Relaxed structures from a DFT study of Mn on Al's site in Al7BN8 (Cm)

They can include metastable forms and reference structures, such as a clean host or a free molecule. Learned potentials proposed many of the starting structures, and made any amorphous part.

A periodic cell (Al104B15MnN120, charge -2, atomic moments summing to 3.9 μB), relaxed in r2SCAN:
240
Lattice="9.7746 -9.1373 5.2844 -9.7746 -9.1373 -5.2844 4.8652 -9.1373 -10.5552" pbc="T T T"
Al 0.057 -22.846 -13.138
Al 0.053 -19.779 -13.14
N -1.852 -19.718 -13.072
Al -0.001 -16.751 -13.146
Al -4.815 -16.737 -13.135
Al 0.01 -13.712 -13.148
N -1.85 -17.015 -12.844
Al -2.361 -15.238 -12.363
N 0.811 -21.316 -12.291
N 0.65 -18.272 -12.273
N -4.226 -15.22 -12.276
N 0.814 -15.226 -12.29
B -2.435 -18.278 -12.223
N 2.974 -21.31 -10.681
N 2.97 -15.225 -10.676
N -1.921 -12.15 -10.65
N 3.113 -24.338 -10.551
N -1.926 -18.317 -10.596
Al -0.03 -18.276 -10.563
Al -4.883 -15.221 -10.571
N -1.772 -15.21 -10.557
Al -0.024 -12.175 -10.563
Al 0.116 -21.316 -10.534
N 3.125 -18.267 -10.539
Al 0.098 -15.224 -10.549
N 3.125 -12.181 -10.543
Al 2.487 -19.76 -9.651
Al 2.474 -16.779 -9.655
Al -2.397 -16.71 -9.667
Al -2.402 -13.727 -9.664
Al 2.479 -13.668 -9.656
Al 2.491 -10.685 -9.657
N 5.347 -25.903 -9.628
Al 2.492 -22.865 -9.645
N 5.491 -22.813 -9.634
N 0.608 -19.77 -9.635
N 5.482 -19.814 -9.634
N 0.595 -16.772 -9.643
N -4.283 -16.721 -9.639
N 5.486 -16.72 -9.639
N -4.284 -13.72 -9.64
N 0.599 -13.675 -9.643
N 5.486 -13.727 -9.639
N 0.608 -10.68 -9.641
N 5.484 -10.63 -9.634
Al 4.97 -22.851 -7.858
Al 0.065 -19.81 -7.859
Al 4.947 -19.775 -7.855
Al 9.824 -19.807 -7.855
Al 4.944 -16.756 -7.861
Al 0.057 -16.734 -7.868
Al 9.831 -16.737 -7.855
Al -4.817 -13.683 -7.864
Al 0.059 -13.708 -7.868
Al 4.946 -13.689 -7.862
Al -4.829 -10.653 -7.853
Al 4.956 -10.664 -7.855
Al 0.068 -10.639 -7.866
N 3.038 -22.962 -7.798
N 7.913 -19.875 -7.795
N 3.027 -19.665 -7.803
N 3.025 -16.872 -7.812
N -1.859 -16.616 -7.803
N 7.913 -16.614 -7.8
N -1.858 -13.822 -7.805
N 7.914 -13.838 -7.797
N 3.028 -13.574 -7.812
N -6.744 -10.781 -7.812
N 3.031 -10.778 -7.807
N -1.846 -10.524 -7.801
N 3.022 -7.473 -7.771
N 7.889 -22.586 -7.728
N 0.656 -21.316 -6.99
Al 2.5 -21.319 -6.983
N 5.684 -21.293 -7.003
B 7.333 -21.296 -6.986
N 10.411 -21.324 -6.996
N 0.808 -18.269 -7.021
B 2.444 -18.274 -7.004
N 5.534 -18.26 -6.992
Al 7.379 -18.255 -6.975
N 10.578 -18.271 -7.015
N -4.071 -15.22 -7.02
B -2.439 -15.221 -7.005
N 0.646 -15.222 -7.005
Al 2.488 -15.223 -7
N 5.699 -15.224 -7.019
B 7.337 -15.222 -7.003
N 10.418 -15.223 -6.997
B -7.318 -12.165 -7
N -4.233 -12.171 -6.998
Al -2.392 -12.17 -6.99
N 0.813 -12.174 -7.024
B 2.448 -12.165 -7.01
N 5.534 -12.186 -6.992
Al 7.378 -12.192 -6.977
N 5.679 -9.152 -6.987
N -4.049 -9.128 -7.021
B -2.43 -9.129 -6.999
N 0.659 -9.134 -6.992
Al 2.501 -9.129 -6.978
N 2.971 -18.271 -5.415
N 12.736 -18.281 -5.413
N -1.915 -15.222 -5.403
N 7.871 -15.227 -5.398
N -6.797 -12.178 -5.406
N 2.974 -12.169 -5.422
N -1.891 -9.132 -5.402
N 2.984 -6.083 -5.392
N 3.128 -21.311 -5.254
Al 5.007 -21.306 -5.253
Al 0.119 -18.271 -5.262
Al 4.873 -18.262 -5.276
Al -0.015 -15.221 -5.287
N 3.128 -15.222 -5.28
Al 5.007 -15.224 -5.26
Al 9.776 -15.226 -5.271
Al -4.9 -12.165 -5.28
N -1.752 -12.173 -5.265
Al 0.122 -12.171 -5.267
Al 4.875 -12.185 -5.277
N -6.599 -9.161 -5.286
Al -4.768 -9.132 -5.258
Al -0.001 -9.129 -5.277
Al 0.128 -6.085 -5.253
N 8.023 -18.258 -5.248
Al 9.906 -18.262 -5.25
N 8.013 -12.192 -5.244
N 3.127 -9.134 -5.245
Al 5.007 -9.14 -5.245
N 0.607 -19.816 -4.361
Al 2.489 -19.821 -4.364
N 5.488 -19.755 -4.35
Al 7.373 -19.745 -4.355
Al -2.394 -16.78 -4.368
N 5.502 -16.767 -4.36
Al 7.382 -16.772 -4.358
N 0.602 -16.72 -4.375
Al 2.487 -16.715 -4.384
N 10.408 -16.719 -4.351
Al 12.319 -16.709 -4.361
N -4.278 -13.672 -4.366
Al -2.396 -13.66 -4.373
N 0.602 -13.721 -4.379
Al 2.484 -13.72 -4.404
N 5.502 -13.682 -4.36
Al 7.38 -13.681 -4.359
N -4.255 -10.686 -4.359
Al -2.387 -10.681 -4.369
Al -7.267 -10.58 -4.363
N 0.614 -10.63 -4.358
Al 2.494 -10.626 -4.361
N -4.25 -7.6 -4.362
Al -2.393 -7.579 -4.366
N 0.621 -7.633 -4.355
Al 2.501 -7.637 -4.364
N 0.618 -4.538 -4.355
Al 2.5 -4.53 -4.365
N 10.381 -13.724 -4.348
N 5.48 -10.695 -4.342
Al 7.365 -10.715 -4.333
Mn -7.185 -7.422 -4.233
Al 0.074 -16.754 -2.585
Al 9.859 -16.755 -2.577
Al 4.952 -16.732 -2.575
N 3.042 -16.634 -2.575
N 3.037 -13.778 -2.603
Al 0.068 -13.684 -2.593
Al 4.949 -13.72 -2.578
Al 9.842 -13.691 -2.57
Al 0.076 -10.668 -2.577
Al 4.947 -10.653 -2.566
Al 0.075 -7.596 -2.58
Al 4.96 -7.619 -2.58
Al 0.073 -4.572 -2.579
N -1.848 -16.871 -2.53
N 7.939 -16.866 -2.518
N -1.849 -13.566 -2.535
N 7.926 -13.581 -2.512
N -1.836 -10.776 -2.526
N 7.92 -10.795 -2.498
N 3.034 -10.527 -2.511
N 3.043 -7.732 -2.519
N -1.833 -7.485 -2.523
N -1.839 -4.69 -2.526
N 3.043 -4.441 -2.522
N 0.799 -15.212 -1.774
B 2.46 -15.183 -1.764
N 0.66 -18.264 -1.724
Al 2.506 -18.241 -1.681
Al -2.378 -15.218 -1.712
N 5.547 -15.226 -1.707
Al 7.381 -15.228 -1.69
N 10.591 -15.219 -1.724
B 12.226 -15.23 -1.711
B -2.426 -12.175 -1.723
N 0.661 -12.178 -1.719
Al 2.504 -12.193 -1.692
N 5.705 -12.183 -1.727
B 7.337 -12.184 -1.703
Al -2.386 -9.128 -1.71
N 0.826 -9.13 -1.738
B 2.456 -9.137 -1.716
N 5.541 -9.133 -1.715
Al 7.382 -9.133 -1.704
B -2.435 -6.088 -1.724
N 0.665 -6.085 -1.716
Al 2.505 -6.084 -1.704
Al -2.39 -3.047 -1.712
N 0.823 -3.039 -1.74
N 2.99 -15.097 -0.344
N 7.87 -12.184 -0.111
N 2.982 -9.133 -0.12
Al 0.014 -18.258 0.003
Al 0.146 -15.224 0.013
Al 4.829 -15.236 0.025
N 8.03 -15.223 0.033
Al 0.016 -12.188 0.005
N 3.129 -12.188 0.041
Al 4.998 -12.189 0.03
Al 9.767 -12.181 0.01
Al 0.135 -9.134 0.02
Al 4.88 -9.136 0.003
N 8.016 -9.134 0.024
Al 0 -6.085 -0.001
N 3.138 -6.087 0.023
Al 5.014 -6.084 0.022
Al 0.141 -3.033 0.021
Al 2.535 -13.759 0.946
N 5.499 -13.724 0.923
Al 7.368 -13.74 0.92
Al 2.499 -10.7 0.922
N 5.5 -10.631 0.919
Al 7.379 -10.63 0.915
Al 2.502 -7.579 0.912
N 5.498 -7.634 0.919
Al 2.502 -4.588 0.91
Al 9.85 -10.636 2.707
N 7.929 -10.536 2.755
B 7.346 -9.137 3.565

A periodic cell (Al104B15MnN120, charge -1, atomic moments summing to 4.5 μB), relaxed in r2SCAN with forces of up to 0.15 eV/Å left:
240
Lattice="9.7746 -9.1373 5.2844 -9.7746 -9.1373 -5.2844 4.8652 -9.1373 -10.5552" pbc="T T T"
Al 0.057 -22.854 -13.138
Al 0.058 -19.79 -13.136
N -1.852 -19.687 -13.072
Al 0.048 -16.78 -13.117
Al -4.841 -16.741 -13.129
Al 0.053 -13.704 -13.139
N -1.823 -16.925 -12.891
N 0.811 -21.325 -12.29
N 0.659 -18.291 -12.26
N -4.24 -15.229 -12.264
N 0.811 -15.232 -12.29
B -2.423 -18.245 -12.232
Al -2.396 -15.247 -12.247
N 2.969 -21.315 -10.677
N 2.969 -15.23 -10.676
N -1.914 -12.182 -10.679
N -1.915 -18.295 -10.62
Al -4.898 -15.227 -10.551
Al 4.867 -15.228 -10.552
Al -0.015 -12.186 -10.558
N 3.101 -24.344 -10.547
Al 0.118 -21.319 -10.533
Al -0.019 -18.278 -10.549
N 3.128 -18.274 -10.53
N -1.765 -15.216 -10.51
Al 0.109 -15.232 -10.535
N 3.126 -12.186 -10.536
N 5.316 -25.913 -9.627
Al 2.481 -22.869 -9.643
N 5.482 -22.813 -9.636
N 0.608 -19.775 -9.631
Al 2.487 -19.765 -9.643
N 5.485 -19.82 -9.633
N 0.605 -16.777 -9.633
Al 2.484 -16.784 -9.644
N -4.279 -16.724 -9.629
Al -2.395 -16.718 -9.633
N 5.488 -16.724 -9.632
N -4.283 -13.726 -9.632
Al -2.403 -13.73 -9.636
N 0.605 -13.682 -9.638
Al 2.485 -13.674 -9.646
N 5.486 -13.734 -9.632
N 0.603 -10.688 -9.639
Al 2.486 -10.694 -9.647
N 5.486 -10.635 -9.633
Al 4.952 -22.864 -7.858
Al 0.069 -19.81 -7.856
Al 4.953 -19.788 -7.853
Al 9.831 -19.813 -7.854
Al 4.953 -16.763 -7.854
Al 0.066 -16.739 -7.857
Al 9.833 -16.741 -7.855
Al -4.819 -13.689 -7.854
Al 0.068 -13.715 -7.86
Al 4.954 -13.691 -7.853
Al -4.824 -10.664 -7.854
Al 4.958 -10.659 -7.853
Al 0.07 -10.646 -7.86
N 3.03 -22.967 -7.797
N 7.912 -22.725 -7.796
N 7.916 -19.924 -7.794
N 3.036 -19.673 -7.798
N 3.034 -16.877 -7.799
N -1.851 -16.623 -7.789
N 7.917 -16.63 -7.795
N -1.85 -13.825 -7.792
N 7.915 -13.836 -7.791
N 3.036 -13.579 -7.803
N -6.739 -10.793 -7.821
N 3.033 -10.782 -7.801
N -1.845 -10.535 -7.804
N 3.01 -7.48 -7.775
N 0.655 -21.32 -6.991
Al 2.495 -21.322 -6.98
N 5.697 -21.325 -7.012
B 7.328 -21.327 -6.995
N 10.418 -21.325 -6.991
N 0.817 -18.274 -7.014
B 2.449 -18.276 -6.996
N 5.537 -18.275 -6.989
Al 7.379 -18.276 -6.976
N 10.577 -18.277 -7.015
N -4.065 -15.225 -7.014
B -2.434 -15.225 -6.992
N 0.655 -15.227 -6.996
Al 2.496 -15.227 -6.985
N 5.701 -15.229 -7.011
B 7.333 -15.23 -6.992
N 10.417 -15.229 -6.993
B -7.317 -12.18 -7.001
N -4.23 -12.177 -6.993
Al -2.39 -12.175 -6.982
N 0.819 -12.18 -7.019
B 2.451 -12.177 -7.002
N 5.537 -12.179 -6.99
Al 7.379 -12.182 -6.977
N -4.049 -9.133 -7.023
B -2.429 -9.133 -7.004
N 0.657 -9.138 -6.992
Al 2.497 -9.136 -6.976
N 5.697 -9.134 -6.993
N 2.978 -18.274 -5.403
N 12.724 -18.29 -5.409
N -1.906 -15.225 -5.396
N 7.868 -15.231 -5.395
N -6.795 -12.196 -5.402
N 2.977 -12.176 -5.41
N -1.902 -9.133 -5.401
N 2.976 -6.088 -5.39
N 3.134 -21.32 -5.257
Al 5.011 -21.318 -5.252
Al 0.128 -18.272 -5.255
Al 4.878 -18.274 -5.272
N 8.023 -18.276 -5.253
Al 9.905 -18.271 -5.25
Al 14.631 -18.275 -5.271
Al -0.006 -15.227 -5.278
N 3.136 -15.228 -5.263
Al 5.013 -15.228 -5.253
Al 9.771 -15.234 -5.27
Al -4.897 -12.172 -5.277
N -1.747 -12.179 -5.259
Al 0.128 -12.178 -5.261
Al 4.878 -12.182 -5.275
N -6.587 -9.217 -5.312
Al -4.755 -9.143 -5.262
Al -0.005 -9.134 -5.277
Al 0.127 -6.091 -5.253
N 8.016 -12.188 -5.248
N 3.132 -9.134 -5.249
Al 5.011 -9.138 -5.244
N 0.609 -19.823 -4.361
Al 2.491 -19.829 -4.368
N 5.495 -19.77 -4.351
Al 7.377 -19.763 -4.362
Al -2.389 -16.784 -4.366
N 5.502 -16.777 -4.359
Al 7.383 -16.785 -4.363
N 0.612 -16.723 -4.359
Al 2.495 -16.717 -4.367
N 10.4 -16.727 -4.354
Al 12.302 -16.718 -4.361
N -4.273 -13.675 -4.362
Al -2.392 -13.667 -4.369
N 0.61 -13.726 -4.367
Al 2.492 -13.729 -4.387
N 5.501 -13.68 -4.359
Al 7.38 -13.678 -4.362
N 10.375 -13.731 -4.351
N -4.252 -10.689 -4.353
Al -2.382 -10.69 -4.365
Al -7.267 -10.614 -4.368
N 0.616 -10.632 -4.357
Al 2.498 -10.625 -4.364
N -4.276 -7.587 -4.353
Al -2.397 -7.58 -4.365
N 0.615 -7.639 -4.355
Al 2.496 -7.644 -4.361
N 0.612 -4.542 -4.354
Al 2.494 -4.534 -4.362
N 5.49 -10.691 -4.344
Al 7.373 -10.707 -4.342
Mn -7.257 -7.579 -4.322
Al 0.08 -16.757 -2.574
Al 9.856 -16.762 -2.579
Al 4.957 -16.741 -2.579
N 3.043 -13.793 -2.567
Al 0.075 -13.689 -2.585
Al 4.958 -13.715 -2.581
Al 9.842 -13.693 -2.572
Al 0.08 -10.669 -2.578
Al 4.954 -10.649 -2.569
Al 0.075 -7.601 -2.577
Al 4.958 -7.622 -2.57
Al 0.075 -4.579 -2.576
N -1.843 -16.877 -2.525
N 7.937 -16.874 -2.521
N 3.045 -16.625 -2.54
N -1.843 -13.574 -2.529
N 7.927 -13.581 -2.515
N -1.833 -10.785 -2.521
N 7.925 -10.79 -2.503
N 3.039 -10.524 -2.518
N 3.041 -7.735 -2.516
N -1.84 -7.491 -2.521
N -1.842 -4.695 -2.523
N 3.04 -4.446 -2.52
N 0.662 -18.274 -1.717
Al 2.508 -18.268 -1.699
Al -2.382 -15.225 -1.714
N 0.816 -15.215 -1.745
B 2.469 -15.182 -1.723
N 5.555 -15.229 -1.725
Al 7.39 -15.231 -1.701
N 10.587 -15.225 -1.726
B 12.218 -15.23 -1.706
B -2.425 -12.182 -1.72
N 0.666 -12.18 -1.715
Al 2.508 -12.176 -1.705
N 5.711 -12.183 -1.73
B 7.341 -12.185 -1.709
Al -2.374 -9.141 -1.701
N 0.828 -9.134 -1.733
B 2.458 -9.132 -1.715
N 5.547 -9.136 -1.709
Al 7.387 -9.137 -1.694
B -2.428 -6.092 -1.719
N 0.664 -6.09 -1.712
Al 2.505 -6.089 -1.698
Al -2.38 -3.048 -1.705
N 0.824 -3.045 -1.735
N 3.011 -15.1 -0.247
N 7.868 -12.186 -0.112
N 2.985 -9.13 -0.115
Al 0.12 -15.227 0.019
Al 4.87 -15.228 -0.011
N 8.026 -15.23 0.027
Al 0.003 -12.182 0.001
N 3.138 -12.161 0.025
Al 5.011 -12.188 0.025
Al 9.767 -12.184 0.008
Al 0.138 -9.135 0.025
Al 4.885 -9.138 0.007
N 8.025 -9.138 0.03
N 3.142 -6.091 0.029
Al 5.019 -6.088 0.028
Al 0.141 -3.044 0.026
Al 2.502 -13.676 0.894
N 5.503 -13.734 0.925
Al 7.38 -13.743 0.918
Al 2.5 -10.685 0.917
N 5.504 -10.637 0.922
Al 7.384 -10.629 0.917
Al 2.503 -7.58 0.918
N 5.504 -7.639 0.922
Al 2.502 -4.599 0.918
Al 9.853 -10.646 2.705
N 7.932 -10.541 2.757
B 7.344 -9.142 3.561

A periodic cell (Al104B15MnN120, charge +1, atomic moments summing to 2.8 μB), relaxed in r2SCAN with forces of up to 0.16 eV/Å left:
240
Lattice="9.7746 -9.1373 5.2844 -9.7746 -9.1373 -5.2844 4.8652 -9.1373 -10.5552" pbc="T T T"
N -1.735 -16.409 -13.29
Al 0.07 -22.857 -13.139
Al 0.061 -19.774 -13.123
Al -4.749 -16.746 -13.108
Al 0.062 -13.662 -13.134
N -1.892 -19.692 -13.017
N 0.802 -21.312 -12.292
N 0.61 -18.225 -12.303
N -4.225 -15.211 -12.261
N 0.841 -15.184 -12.29
Al -2.397 -15.064 -12.251
B -2.573 -18.678 -12.061
N 2.968 -21.322 -10.679
N -1.941 -18.34 -10.697
N 2.973 -15.221 -10.675
N -1.912 -12.165 -10.676
Al -0.015 -18.278 -10.576
Al -4.898 -15.22 -10.55
Al -0.012 -12.168 -10.557
N 3.158 -24.376 -10.529
Al 0.123 -21.331 -10.531
N 3.111 -18.27 -10.546
N -1.758 -15.22 -10.537
Al 0.123 -15.216 -10.543
N 3.132 -12.174 -10.534
Al 2.484 -19.763 -9.651
N 0.584 -16.779 -9.653
Al 2.477 -16.779 -9.653
Al -2.41 -16.716 -9.664
N 5.577 -25.907 -9.621
Al 2.497 -22.881 -9.646
N 5.503 -22.813 -9.631
N 0.597 -19.77 -9.649
N 5.484 -19.817 -9.64
N -4.283 -16.73 -9.645
N 5.486 -16.725 -9.639
N -4.274 -13.724 -9.638
Al -2.392 -13.722 -9.636
N 0.603 -13.67 -9.639
Al 2.485 -13.665 -9.648
N 5.49 -13.728 -9.634
N 0.613 -10.675 -9.637
Al 2.489 -10.684 -9.649
N 5.489 -10.632 -9.625
Al 4.95 -22.842 -7.854
Al 0.077 -19.809 -7.86
Al 4.947 -19.776 -7.861
Al 9.838 -19.789 -7.852
Al 4.945 -16.762 -7.863
Al 0.061 -16.74 -7.867
Al 9.84 -16.734 -7.852
Al -4.814 -13.687 -7.86
Al 0.067 -13.714 -7.861
Al 4.942 -13.709 -7.86
Al -4.814 -10.67 -7.87
Al 4.919 -10.713 -7.864
Al 0.072 -10.645 -7.86
N 3.042 -22.97 -7.801
N 7.92 -22.6 -7.785
N 7.919 -19.882 -7.801
N 3.028 -19.669 -7.809
N 3.026 -16.875 -7.811
N -1.856 -16.632 -7.82
N 7.921 -16.618 -7.799
N -1.85 -13.827 -7.799
N 7.926 -13.848 -7.804
N 3.028 -13.58 -7.803
N -6.731 -10.787 -7.819
N 3.027 -10.789 -7.799
N -1.845 -10.531 -7.804
N 3.091 -7.506 -7.8
N 0.661 -21.321 -6.998
Al 2.501 -21.318 -6.985
N 5.7 -21.302 -7.016
B 7.341 -21.271 -7.004
N 10.431 -21.295 -6.986
N 0.816 -18.272 -7.024
B 2.447 -18.273 -7.007
N 5.536 -18.267 -6.996
Al 7.377 -18.256 -6.978
N 10.599 -18.262 -7.005
N -4.066 -15.226 -7.022
B -2.438 -15.224 -7.005
N 0.65 -15.23 -7.004
Al 2.49 -15.23 -6.991
N 5.704 -15.233 -7.017
B 7.337 -15.244 -7
N 10.433 -15.225 -6.984
Al 7.369 -12.262 -6.957
B -7.317 -12.177 -7.01
N -4.229 -12.176 -6.995
Al -2.388 -12.176 -6.984
N 0.815 -12.181 -7.015
B 2.44 -12.188 -6.997
N 5.534 -12.201 -6.987
N 5.727 -9.21 -6.969
N -4.057 -9.136 -7.035
B -2.426 -9.139 -7.01
N 0.663 -9.134 -6.995
Al 2.501 -9.138 -6.983
N 2.977 -18.274 -5.41
N 12.774 -18.263 -5.387
N -1.908 -15.229 -5.408
N 7.868 -15.235 -5.398
N -6.791 -12.175 -5.394
N 2.972 -12.181 -5.402
N -1.903 -9.144 -5.407
N 2.982 -6.092 -5.396
N 3.139 -21.32 -5.262
Al 5.016 -21.312 -5.259
Al 0.129 -18.272 -5.265
Al 4.877 -18.273 -5.282
N 8.023 -18.268 -5.254
Al 9.898 -18.267 -5.252
Al -0.01 -15.229 -5.287
N 3.133 -15.226 -5.267
Al 5.01 -15.231 -5.262
Al 9.767 -15.233 -5.271
Al -4.892 -12.182 -5.281
N -1.758 -12.179 -5.256
Al 0.119 -12.181 -5.259
Al 4.867 -12.195 -5.271
N -6.618 -9.159 -5.298
Al -9.742 -9.141 -5.292
Al -4.726 -9.138 -5.281
Al -0.003 -9.14 -5.281
N 3.122 -9.141 -5.251
Al 0.139 -6.087 -5.262
N 8.015 -12.205 -5.241
Al 4.979 -9.149 -5.211
N 0.615 -19.819 -4.365
Al 2.496 -19.83 -4.379
N 5.499 -19.765 -4.36
Al 7.379 -19.755 -4.363
Al -2.388 -16.781 -4.37
N 5.499 -16.776 -4.364
Al 7.379 -16.785 -4.364
N 0.615 -16.724 -4.367
Al 2.494 -16.719 -4.386
Al 12.275 -16.722 -4.352
N -4.27 -13.678 -4.363
Al -2.39 -13.674 -4.372
N 0.607 -13.731 -4.365
Al 2.486 -13.737 -4.381
N 5.5 -13.686 -4.36
Al 7.38 -13.697 -4.353
N 10.391 -13.738 -4.353
N -4.292 -10.681 -4.35
Al -2.395 -10.692 -4.366
Al -7.283 -10.625 -4.364
N 0.605 -10.636 -4.356
Al 2.481 -10.633 -4.362
Mn -7.165 -7.56 -4.399
N -4.236 -7.585 -4.409
Al -2.357 -7.581 -4.388
N 0.608 -7.639 -4.361
Al 2.487 -7.644 -4.364
N 0.621 -4.539 -4.362
Al 2.5 -4.53 -4.366
N 10.398 -16.724 -4.348
N 5.493 -10.7 -4.342
Al 7.369 -10.748 -4.31
Al 0.079 -16.761 -2.591
Al 9.848 -16.763 -2.575
Al 4.965 -16.738 -2.59
Al 0.07 -13.689 -2.588
Al 4.961 -13.713 -2.586
Al 9.855 -13.699 -2.574
Al 0.067 -10.667 -2.578
Al 4.95 -10.652 -2.563
Al 0.074 -7.598 -2.581
Al 4.958 -7.623 -2.574
Al -4.743 -7.535 -2.63
Al 0.085 -4.574 -2.583
N -1.834 -16.871 -2.526
N 7.932 -16.875 -2.521
N 3.045 -16.62 -2.542
N 3.041 -13.825 -2.539
N -1.846 -13.577 -2.523
N 7.935 -13.583 -2.516
N -1.857 -10.776 -2.521
N 7.932 -10.79 -2.501
N 3.038 -10.533 -2.523
N 3.041 -7.737 -2.525
N -1.846 -7.477 -2.532
N -1.828 -4.678 -2.524
N 3.044 -4.438 -2.519
N 0.832 -15.226 -1.752
B 2.457 -15.222 -1.777
N 0.673 -18.269 -1.722
Al 2.508 -18.273 -1.735
Al -2.366 -15.23 -1.701
N 5.555 -15.224 -1.731
Al 7.397 -15.228 -1.706
N 10.613 -15.236 -1.734
B 12.244 -15.224 -1.709
B -2.427 -12.18 -1.72
N 0.659 -12.181 -1.719
Al 2.499 -12.179 -1.707
N 5.713 -12.185 -1.731
B 7.346 -12.188 -1.703
Al -2.394 -9.119 -1.715
N 0.822 -9.133 -1.74
B 2.454 -9.133 -1.719
N 5.547 -9.136 -1.715
Al 7.387 -9.134 -1.698
B -2.412 -6.061 -1.717
N 0.664 -6.087 -1.718
Al 2.505 -6.089 -1.706
Al -2.37 -3.031 -1.706
N 0.832 -3.038 -1.738
N 2.998 -15.18 -0.201
N 7.871 -12.181 -0.114
N 2.987 -9.131 -0.127
Al 0.168 -15.212 0.013
Al 4.927 -15.214 -0.014
N 8.035 -15.218 0.019
Al 0.005 -12.178 0
N 3.145 -12.17 0.016
Al 5.022 -12.172 0.025
Al 9.773 -12.181 0.003
Al 0.129 -9.132 0.016
Al 4.887 -9.131 0.003
N 8.027 -9.132 0.024
Al 0.005 -6.089 0
N 3.143 -6.091 0.019
Al 5.02 -6.09 0.023
Al 0.141 -3.047 0.017
N 5.502 -13.725 0.925
Al 7.394 -13.733 0.92
Al 2.513 -13.642 0.931
Al 2.502 -10.677 0.911
N 5.509 -10.627 0.923
Al 7.39 -10.621 0.916
Al 2.503 -7.58 0.91
N 5.506 -7.636 0.924
Al 2.504 -4.605 0.909
Al 9.856 -10.644 2.698
N 7.942 -10.523 2.76
B 7.362 -9.126 3.558
